DFT results

compound  space group  theory  result
Mg2NiAg  P4/mmm  r²SCAN  average Bader volume per Mg atom 5.8 Å3; average Bader volume per Ni atom 25.0 Å3; average Bader volume per Ag atom 26.9 Å3
Ba2PtAg3Sn4  P-4m2  r²SCAN  average Bader volume per Ba atom 27.5 Å3; average Bader volume per Pt atom 27.7 Å3; average Bader volume per Ag atom 24.1 Å3; average Bader volume per Sn atom 26.9 Å3
Tl2TeBr6  P4/mnc  r2SCAN+rVV10  average Bader volume per Tl atom 32.5 Å3; average Bader volume per Te atom 19.2 Å3; average Bader volume per Br atom 34.5 Å3
Li3Co3FeO8  C2/m  r2SCAN+U  average Bader volume per Li atom 2.9 Å3; average Bader volume per Co atom 7.0 Å3; average Bader volume per Fe atom 6.6 Å3; average Bader volume per O atom 11.5 Å3
K4PaPu3O12  Im-3m  r2SCAN+U  average Bader volume per K atom 18.3 Å3; average Bader volume per Pa atom 15.4 Å3; average Bader volume per Pu atom 14.7 Å3; average Bader volume per O atom 15.2 Å3
CaSc2MgZn4  R-3m  r²SCAN  average Bader volume per Ca atom 13.2 Å3; average Bader volume per Sc atom 13.3 Å3; average Bader volume per Mg atom 6.5 Å3; average Bader volume per Zn atom 27.1 Å3
LaTeBr  Pnma  r2SCAN+rVV10  average Bader volume per La atom 22.1 Å3; average Bader volume per Te atom 40.2 Å3; average Bader volume per Br atom 28.5 Å3
Ca2ZnGe3  Pmm2  r²SCAN  average Bader volume per Ca atom 14.8 Å3; average Bader volume per Zn atom 21.3 Å3; average Bader volume per Ge atom 27.5 Å3
C13H18F3NO4  P2_1  r2SCAN+rVV10  average Bader volume per C atom 7.4 Å3; average Bader volume per H atom 6.1 Å3; average Bader volume per O atom 15.3 Å3; average Bader volume per N atom 10.4 Å3; average Bader volume per F atom 14.8 Å3
Sr5Ca2Mg  Pbam  r²SCAN  average Bader volume per Sr atom 35.2 Å3; average Bader volume per Ca atom 68.1 Å3; average Bader volume per Mg atom 74.6 Å3
Na2MgSnSe4  C2  r2SCAN+rVV10  average Bader volume per Na atom 10.0 Å3; average Bader volume per Mg atom 6.9 Å3; average Bader volume per Sn atom 19.7 Å3; average Bader volume per Se atom 40.2 Å3
Nb4AuC2S  P-6m2  r²SCAN  average Bader volume per Nb atom 12.5 Å3; average Bader volume per Au atom 23.7 Å3; average Bader volume per C atom 11.6 Å3; average Bader volume per S atom 18.2 Å3
MgGa2Cl6  C2/c  r2SCAN+rVV10  average Bader volume per Mg atom 5.8 Å3; average Bader volume per Ga atom 15.1 Å3; average Bader volume per Cl atom 31.6 Å3
La6Ag2Au  P-3m1  r²SCAN  average Bader volume per La atom 29.0 Å3; average Bader volume per Ag atom 33.3 Å3; average Bader volume per Au atom 33.6 Å3
Ti2CrNi  P4/mmm  r²SCAN  average Bader volume per Ti atom 10.6 Å3; average Bader volume per Cr atom 16.5 Å3; average Bader volume per Ni atom 17.2 Å3
FeAsO2Cl  P2_1/m  r2SCAN+U  average Bader volume per Fe atom 10.7 Å3; average Bader volume per As atom 14.8 Å3; average Bader volume per O atom 12.3 Å3; average Bader volume per Cl atom 25.7 Å3
Pd5SnBi  P4/mmm  r²SCAN  average Bader volume per Pd atom 18.0 Å3; average Bader volume per Sn atom 16.9 Å3; average Bader volume per Bi atom 19.1 Å3
AlNS2Cl4  Pnma  r2SCAN+rVV10  average Bader volume per Al atom 4.5 Å3; average Bader volume per N atom 14.6 Å3; average Bader volume per S atom 24.5 Å3; average Bader volume per Cl atom 33.9 Å3
PaICl6  P-1  r2SCAN+rVV10  average Bader volume per Pa atom 17.9 Å3; average Bader volume per I atom 41.9 Å3; average Bader volume per Cl atom 31.8 Å3
AgSO4·H2O  P-1  r²SCAN  average Bader volume per Ag atom 16.4 Å3; average Bader volume per H atom 1.6 Å3; average Bader volume per S atom 3.6 Å3; average Bader volume per O atom 15.5 Å3
BaCo3O6  C2/m  r2SCAN+U  average Bader volume per Ba atom 27.6 Å3; average Bader volume per Co atom 7.0 Å3; average Bader volume per O atom 12.7 Å3
ErPdAl  Pnma  r²SCAN  average Bader volume per Er atom 16.2 Å3; average Bader volume per Pd atom 29.3 Å3; average Bader volume per Al atom 12.2 Å3
PdPt4Au2  Cmmm  r²SCAN  average Bader volume per Pd atom 13.8 Å3; average Bader volume per Pt atom 15.8 Å3; average Bader volume per Au atom 17.6 Å3
BaYMg17  R3m  r²SCAN  average Bader volume per Ba atom 31.3 Å3; average Bader volume per Y atom 25.1 Å3; average Bader volume per Mg atom 20.2 Å3
AlTeBr  C2/m  r2SCAN+rVV10  average Bader volume per Al atom 7.2 Å3; average Bader volume per Te atom 50.3 Å3; average Bader volume per Br atom 41.8 Å3
RbIn2PuI6  R3  r2SCAN+U  average Bader volume per Rb atom 30.8 Å3; average Bader volume per In atom 34.1 Å3; average Bader volume per Pu atom 23.4 Å3; average Bader volume per I atom 55.7 Å3
AcRhSbO6  P-31c  r²SCAN  average Bader volume per Rh atom 11.0 Å3; average Bader volume per Ac atom 22.7 Å3; average Bader volume per Sb atom 9.1 Å3; average Bader volume per O atom 14.5 Å3
Zr3C2N  C2/c  r²SCAN  average Bader volume per Zr atom 11.4 Å3; average Bader volume per C atom 14.5 Å3; average Bader volume per N atom 13.2 Å3
LaMn2Si3  Cmcm  r²SCAN  average Bader volume per La atom 21.4 Å3; average Bader volume per Mn atom 12.3 Å3; average Bader volume per Si atom 17.0 Å3
CaIn2HfO6  R3  r²SCAN  average Bader volume per Ca atom 11.6 Å3; average Bader volume per In atom 12.2 Å3; average Bader volume per Hf atom 10.3 Å3; average Bader volume per O atom 14.1 Å3
CaIn2As2O7  R32  r²SCAN  average Bader volume per Ca atom 13.1 Å3; average Bader volume per In atom 15.0 Å3; average Bader volume per As atom 20.8 Å3; average Bader volume per O atom 17.4 Å3
K2CaPbCl6  P2_1/c  r2SCAN+rVV10  average Bader volume per K atom 21.5 Å3; average Bader volume per Ca atom 13.0 Å3; average Bader volume per Pb atom 23.8 Å3; average Bader volume per Cl atom 35.4 Å3